- zirconium(IV) selenide (space group R3̄m), at 2 GPa: r²SCAN+D3(BJ) unit cell dimension a 3.752 Å, lattice parameter c 18.32 Å, mass per unit volume 5.557 g/cm³, mean nearest-neighbor separation 2.675 Å, minimum first-shell distance around Zr 2.675 Å, longest Zr–neighbour distance in the first coordination sphere 2.675 Å [measured: ZrSe2 (hexagonal, P-3m1) at ambient pressure: density 5.48 g/cm³]